Simulation summary

Formula	Space group	System	Method	Remark	Result
gaseous W(O)Et4	-	name: tetraethyloxotungsten	ωB97M-V without VV10//ωB97X-D3(BJ)	-	permanent electric dipole moment 2.50 D
amorphous phase of GeS2	-	one Xe atom	PBE0-D3(BJ) on r2SCAN+rVV10 geometries	not checked against measurements; a learned potential made the glass; in some cells the barrier is only a lower bound for its path, or the top is approximate, as no saddle converged	median permeation barrier over 5 cells (highest point on the lowest-barrier path through the glass, relative to the free gas) 0.68 eV; median diffusion activation energy ED (5 cells, maximum along the most favourable pathway through the glass, measured from the most stable site) 1.01 eV
cubic yttrium oxide	Ia-3, cubic	Ge-for-Y substitution neighboring an Al-for-Y substitution, charge-state-specific ground-state geometry	DD-r2SCAN	its two charges lie on unlike sites or axes; not checked against measurements	transition level (+/−) above Ev 4.46 eV; pressure coefficient of the (+1/-1) transition level relative to the valence band maximum 51 meV/GPa; rate of change with pressure of EC − ET for the (+1/-1) level -22 meV/GPa
TiN (titanium nitride)	Fm-3m, cubic	ordered substitutional alloy with Si occupying 1/8 of the N sites, neutral Ti8N7Si cell of symmetry Fm-3m, in tension along [100], other stresses relaxed	r2SCAN	not checked against measurements; earlier instabilities weren't tested; the pure host has one before its peak	ideal tensile strength (first maximum of the true stress) 29.1 GPa; critical engineering strain εc at peak tensile stress 15 %; change in ideal tensile strength relative to the pure host -8.4 %
ZrC (zirconium carbide)	Fm-3m, cubic	vacancy-mediated migration of Re, substitutional on the Zr site, paired with a Zr vacancy, chemical potentials limited by the elemental phases or spontaneous vacancy formation, competing compounds neglected	PBEsol on r2SCAN geometries	the same calculation in r2SCAN missed its lab check; a lower path may be missing; diffusion in real samples may be far faster	activation energy of diffusion with equilibrium vacancies, Zr-rich 11.33 eV; activation energy of diffusion with equilibrium vacancies, C-rich 10.36 eV
AlN (000-1) surface, H-covered	-	neutral Y atom on Al's site, H on three of every four top atoms, 1.00 nm² cell	HSE06-D3(BJ)//r2SCAN+rVV10	r2SCAN+rVV10 missed its lab check; includes a rearrangement of the surface	segregation energy from the sixth atomic layer to the fourth atomic layer (negative if favourable) -0.31 eV
TaSi2 (tantalum disilicide)	P6222, hexagonal	freestanding (0001) thin film (t = 2.4 nm), conduction along [11-20] at 300 K, 11 atomic planes thick	PBEsol on rescaled r2SCAN geometries	not checked against measurements	ballistic conductance per unit width at E − EF = -0.2 eV 13.0 G₀/nm; ballistic conductance per unit width at E − EF = -0.1 eV 13.7 G₀/nm; ballistic conductance per unit width at E − EF = +0.1 eV 12.6 G₀/nm; ballistic conductance per unit width at E − EF = +0.2 eV 12.6 G₀/nm
Hf0.5Zr0.5O2 (polar orthorhombic, No. 29) doped with Sc on 3.12% of cation sites and F on 1.56% of anion sites	-	σ = 0, Zr16Hf15ScO63F SQS (one configuration), homogeneous P reversal through P4_2/nmc	LDA	the same calculation in r2SCAN+rVV10 missed its lab check; real films switch at far lower fields	forward intrinsic coercive field (maximum-slope estimate from the switching path) 14.6 MV/cm; intrinsic coercive field from the maximum slope of the switching path, backward 14.1 MV/cm